Simulation summary

Q: What does optB88-vdW give for the (110) surface of Hf₂MnRh (space group P4/mmm) (film 11.2 angstroms in thickness) (remark: doubtful: it includes the strain energy of another functional's geometry)?
A: The surface energy is 2.41 J/m2.

Task: estimate the DFT-HSE06 result for the (101) surface of Mg₃PtAu₂ (space group P4/mmm) (film 6.0 angstroms in thickness) (remark: doubtful: it includes the strain energy of another functional's geometry).
Answer: surface energy 1.21 J/m2

Q: What does DFT-HSE06 give for a neutral Y interstitial in Y5Ni2As (space group Fmmm) (32-atom cell)?
A: The density of electronic states g(E) within roughly 0.4 eV on either side of the Fermi level is 0.623 states/eV per atom.

Task: estimate the DFT-r2SCAN result for the (010) surface of IrCo₂Cu₂Al₅ (space group C2/m) (film 4.0 angstroms in thickness).
Answer: work function 4.45 eV

Task: estimate the HISS result for the (112̄0) surface of Co₅Pd (space group P3̄m1) (film 7.6 angstroms in thickness) (remark: doubtful: it includes the strain energy of another functional's geometry).
Answer: surface energy 1.78 J/m2

Task: estimate the DFT-r2SCAN result for the (110) surface of inverse Heusler Fe₂CoGe (film 6.0 angstroms in thickness).
Answer: surface energy 1.86 J/m2

Task: estimate the r2SCAN+D3(BJ)-ATM result for the (100) surface of SrPdAgAs₂ (space group P4/nmm) (film 6.6 angstroms in thickness).
Answer: work function 4.24 eV

Task: estimate the DFT-PBEsol result for the (100) surface of Ba₂Ag₃Se₂S₂ (space group I4/mmm) (film 9.5 angstroms in thickness).
Answer: average nearest-neighbor distance 2.632 angstrom, extent of the slab's atomic coordinates along the surface normal 8.160 angstrom and shortest interatomic distance 2.397 angstrom

Q: What does HSEsol give for the (110) surface of MgSnBi2 (space group I-42d) (11.9 Å film)?
A: The calculated bandgap energy is 0.52 eV.

Task: estimate the r2SCAN+rVV10 result for L12 Fe₃Pt (space group Pm3̄m).
Answer: density of electronic states g(E) within roughly 0.4 eV on either side of the Fermi level 0.848 states/eV per atom, spin polarisation of the electronic states near the Fermi level -75.60 % and maximum atom-resolved spin moment 3.094 μB
In the lab, it shows an ordered moment of 2.7 μB (Cu3Au type, for Fe, 4.2 K, atomically ordered).

Q: What does SOGGA11 give for Zr₅Se₃S (space group Cm)?
A: The density of electronic states g(E) within roughly 0.4 eV on either side of the Fermi level is 0.655 states/eV per atom.

Q: What does DFT-r2SCAN give for a neutral Bi vacancy in Sr2ZnAsBi (space group Cmc21) (30-atom cell)?
A: The maximum atomic displacement in the host lattice is 0.374 angstrom.

Q: What does DFT-r2SCAN give for a Ti substitutional on Nb in NbRh₂Pt (space group P4/mmm) (substitution level 1/8)?
A: The density of electronic states g(E) within roughly 0.4 eV on either side of the Fermi level is 0.561 states/eV per atom.

Task: estimate the DFT-HSE06 result for the (11-20) surface of Pb2SeTe (space group R3m) (6.5 Å film).
Answer: surface energy 0.26 J/m2

Q: What does DFT-HSE06 give for ordered In₀.₅Al₀.₅Se (space group P1̄)?
A: The calculated bandgap energy is 0.92 eV.

Q: What does DFT-HSE06 give for RuCo₃Si₈ (space group Fmmm)?
A: The density of electronic states g(E) within roughly 0.4 eV on either side of the Fermi level is 0.321 states/eV per atom.